DFT results

crystal & space group & functional & result \\
\hline
Pb2Te3 & C2/c, #15 & r2SCAN+rVV10 & density 7.78 g/cm³; energy relative to competing phases 78 meV per atom; cohesive energy 3.06 eV atom⁻¹ \\
LuNiSi2 & Cmcm & r²SCAN & density 7.79 g/cm³; energy relative to competing phases -39 meV per atom; cohesive energy 5.38 eV atom⁻¹; density of states at the Fermi level 0.31 per eV per atom \\
GeSi2O6 & C2/c, #15 & r²SCAN & density 2.87 g/cm³; energy relative to competing phases 48 meV per atom; cohesive energy 5.90 eV atom⁻¹ \\
MnNi4 & Cmmm, #65 & r²SCAN & density 8.71 g/cm³; energy relative to competing phases 2 meV per atom; cohesive energy 4.53 eV atom⁻¹; density of states at the Fermi level 0.56 per eV per atom \\
Bi10Te3 & R-3m, #166 & r2SCAN+rVV10 & density 8.94 g/cm³; energy relative to competing phases 6 meV per atom; cohesive energy 2.64 eV atom⁻¹; density of states at the Fermi level 0.06 per eV per atom \\
ordered Hf0.2Zr0.8N & R-3m, #166 & r²SCAN & density 8.50 g/cm³; energy relative to competing phases 18 meV per atom; cohesive energy 7.25 eV atom⁻¹; density of states at the Fermi level 0.37 per eV per atom \\
Sc5Pd4Si6 & Immm, #71 & r²SCAN & density 5.46 g/cm³; energy relative to competing phases -55 meV per atom; cohesive energy 5.30 eV atom⁻¹; density of states at the Fermi level 0.30 per eV per atom \\
BaRuO4 & I41/a, #88 & r²SCAN & density 5.01 g/cm³; energy relative to competing phases 8 meV per atom; cohesive energy 5.09 eV atom⁻¹ \\